Calculated properties

r²SCAN+U and HSE06 run on AlW2MoO8 in P2/c, monoclinic finished: maximum polar-mode LO frequency ωLO = 824 cm-1
r²SCAN+U+rVV10 and HSE06 run on Cs3MnCl5 in I4/mcm, tetragonal finished: maximum polar-mode LO frequency ωLO = 323 cm-1
DFT (r2SCAN) run on ordered CuIn0.5Al0.5S2 in I-4, tetragonal finished: maximum polar-mode LO frequency ωLO = 450 cm-1
DFT (r2SCAN) run on ZrTi2O6 in P1, triclinic finished: maximum polar-mode LO frequency ωLO = 830 cm-1
r²SCAN and HSE06 run on Cu5O2(PO4)2 in P-1, triclinic finished: maximum polar-mode LO frequency ωLO = 1197 cm-1
r²SCAN+U and HSE06 run on BiMn2O2(PO4) in Pnma finished: maximum polar-mode LO frequency ωLO = 1120 cm-1
r²SCAN and r²SCAN+rVV10 run on C2H8NNaO6P2 in P-1 finished: maximum polar-mode LO frequency ωLO = 3273 cm-1
r²SCAN and HSE06 run on Ba2LaCu2TaO8 in P4/mmm, tetragonal finished: maximum polar-mode LO frequency ωLO = 701 cm-1